{"formula": "GaIn5P4Sb2", "sg": "#8", "case": "Al(In) center (site 2 of 5), 1 in 15", "xc": "DFT-LDA", "remark": "doubtful: it includes the strain energy of another functional's geometry", "substitution energy [eV]": -0.6}
{"formula": "NiCoRhIr", "sg": "#160", "xc": "r²SCAN", "remark": "doubtful", "volume [Å³/atom]": 13}
{"formula": "Ta3HfC2As2", "sg": "#156", "case": "(11-20) facet, 6.6 Å film", "xc": "HISS", "work function [eV]": 4.2}
{"formula": "Ni5RuTa2", "sg": "#65", "xc": "GGA-PBEsol", "bulk modulus [GPa]": 254}
{"formula": "FePt3Ni3", "sg": "R3m", "case": "(11-20) surface, 4.0 Å film", "xc": "EAM (force field)", "surface energy [J/m2]": 2.5}
{"formula": "Al2SrH2", "case": "film with its surfaces parallel to the (11-20) planes, about 14 Å thick", "xc": "r²SCAN", "density of states within about 0.2 eV of the Fermi level [states/eV per atom]": 0.255}
{"formula": "SnRu6Hf5", "sg": "#71", "case": "(001) facet, 6.8 Å film", "xc": "HSE", "work function [eV]": 4.5}
{"formula": "ordered Ba2Si0.5Ge0.5", "sg": "#166", "case": "(10-10) facet, 9.6 Å film", "xc": "PET-MAD-S 1.6 (machine-learned potential)", "surface energy [J/m2]": 0.4}
{"formula": "SnHgCu2S2Se2", "sg": "#5", "case": "Cl(S) center, 1 in 8", "xc": "HSE", "theoretical widest gap near the Fermi level [eV]": 0.271, "theoretical gap between filled and empty levels [eV]": 0.000}
{"formula": "GaIn2N3", "sg": "#157", "case": "V(Ga)^{×} center, 36-atom cell", "xc": "BLYP+D3", "net spin moment of the cell [μB]": 3, "largest spin moment on one atom [μB]": 0.626}
{"formula": "ScMo5", "sg": "Cmmm", "case": "neutral Sc-on-Mo antisite (next to 6 Mo and 2 Sc), 36-atom cell", "xc": "r²SCAN", "mean outward shift of the defect site's first shell of neighbours [Å]": 0.069, "largest shift of a host atom [Å]": 0.094}
{"formula": "ordered CdSe0.125S0.375Te0.5", "sg": "#6", "xc": "MACE-MPA-0 (machine-learned potential)", "volume [Å³/atom]": 32}
{"formula": "ThP2S6", "sg": "#84", "case": "V(P)^{×} center, 36-atom cell, from the pure elements", "xc": "MACE-MPA-0 (machine-learned potential)", "formation energy [eV]": 2.9}
{"formula": "anatase titanium(IV) oxide", "case": "(110) facet, 6.7 Å film", "xc": "r²SCAN", "surface energy [J/m2]": 1.5, "experiment": "TiO2 (anatase, I41/amd): mean surface energy = 0.74 J/m² (anhydrous surface)"}
{"formula": "Ag2Ca3F8", "sg": "#10", "case": "(100) facet, 13.3 Å film", "xc": "DFT-LDA", "ionization potential [eV]": 6.0}
{"formula": "hexagonal perovskite Ru2CaBa3O9", "xc": "r²SCAN", "remark": "not the ground state", "formation energy [eV/atom]": -2.4}
{"formula": "Lu2HfIn5", "sg": "Cmmm", "xc": "r2SCAN+SOC", "remark": "doubtful: it includes the strain energy of another functional's geometry", "formation energy [eV/atom]": -0.4}
{"formula": "CrLiK2F6", "sg": "#225", "xc": "OFR2", "largest spin moment on one atom [μB]": 2.791}
{"formula": "W2Rh9Zn", "sg": "P4/mmm", "xc": "r²SCAN", "density of states within about 0.4 eV of the Fermi level [states/eV per atom]": 0.716}
{"formula": "Cu2NiLa", "sg": "#2", "case": "(001) facet, 12.0 Å film", "xc": "GAM", "remark": "doubtful: it includes the strain energy of another functional's geometry", "surface energy [J/m2]": 1.3}
{"formula": "In4GaAs4Sb", "sg": "I-4m2", "xc": "r2SCAN+SOC", "remark": "doubtful: it includes the strain energy of another functional's geometry", "formation energy [eV/atom]": -0.3}
{"formula": "Al3CrLa2", "sg": "#194", "xc": "r²SCAN", "theoretical band gap [eV]": 0.0}
{"formula": "Co3Fe2Ge", "sg": "#164", "case": "(10-10) facet, 10.3 Å film", "xc": "r2SCAN+rVV10", "work function [eV]": 4.4}
{"formula": "SnTi2Ba3O9", "sg": "#35", "case": "Ba(Ti)^{×} center, 30-atom cell, from the pure elements", "xc": "GGA-PBEsol", "formation energy [eV]": 8.3}
{"formula": "Cu7Ag2", "sg": "#162", "case": "V(Ag)^{×} center, 27-atom cell", "xc": "HSE12s", "density of states within about 0.4 eV of the Fermi level [states/eV per atom]": 0.240}
{"formula": "CoTeMoO6", "sg": "#18", "case": "2D sheet, 2 layers", "xc": "r2SCAN+rVV10", "remark": "not the ground state; doubtful", "electron effective mass [m_e]": 1.93}
{"formula": "NiFe2Mn", "sg": "#156", "xc": "vdW-DF-cx", "density of states within about 0.2 eV of the Fermi level [states/eV per atom]": 1.544, "mean Fermi velocity [10⁵ m/s]": 1.873, "spin polarisation near the Fermi level [%]": -37.30, "largest spin moment on one atom [μB]": 2.817}
{"formula": "LiPoO2Br", "sg": "#11", "case": "(010) facet, 8.2 Å film", "xc": "HSE", "surface energy [J/m2]": 0.3}
{"formula": "ordered InP0.8As0.2", "sg": "#82", "case": "(100) facet, 14.0 Å film", "xc": "r²SCAN", "mean distance to the nearest neighbour [Å]": 2.530, "distance between the film's outermost nuclei [Å]": 13.50, "shortest distance between two atoms [Å]": 2.233}
{"formula": "ordered Mg0.5Zn0.5GaAlO4", "sg": "#44", "case": "V(O)^{×} center (next to 1 Al, 2 Ga and 1 Mg), 28-atom cell", "xc": "r²SCAN", "theoretical widest gap near the Fermi level [eV]": 2.466, "theoretical gap between filled and empty levels [eV]": 2.466}
{"formula": "ordered Mg2In2.5Ga0.5", "sg": "#2", "case": "In(Mg)^{×} center (next to 1 Ga, 8 In and 3 Mg), 30-atom cell", "xc": "rev-vdW-DF2", "density of states within about 0.4 eV of the Fermi level [states/eV per atom]": 0.393}
{"formula": "Ru3Nb2Y", "sg": "#123", "case": "(110) facet, 8.9 Å film", "xc": "r²SCAN", "surface energy [J/m2]": 1.9}